Calculated properties

Calculations on the aqueous reaction H3PO4 + [Si(OH)3(OGa(OH)3)]⁻ → [P(O)(OH)2(OGa(OH)3)]⁻ + Si(OH)4 (undissociated species, c = 1 mol/L, pure H2O as implicit solvent only) with ωB97M-V/C-PCM//B3LYP-D4 (remark: checked against only a few measurements) yield a G(products) − G(reactants) at 25 °C of -41.4 kJ mol⁻¹.

With LC-ωPBE-D3(BJ)/SMD//B3LYP-D4, we obtain for the reaction H₂O + GeH₂(OH)(SnH₃) → GeH₂(OH)₂ + SnH₄ in aqueous solution (undissociated species, c = 1 mol/L, pure H2O as implicit solvent only) (remark: checked against only a few measurements) a G(products) − G(reactants) at 25 °C of -6.7 kJ mol⁻¹.